First-principles data

tetragonal Zn2HgCdTe4 in P-42m was studied in MACE-MPA-0+D3(BJ) (machine-learned potential), where its bulk modulus equals 46 GPa.
hexagonal PdLi5 in P-62m was studied in optB88-vdW, where its bulk modulus equals 30 GPa.
hexagonal GaTi6As2 in P-62m was studied in DFT-PBEsol, where its bulk modulus equals 144 GPa.
Within DFT-PBEsol, cubic AgNi4Sc in F-43m is found to have a bulk modulus of 174 GPa.